First-principles data

- Sn2ZrNbO6 [R3m], on the lattice of Sn2ZrTiO6: DFT-PBEsol calculated band-gap energy 0.0 eV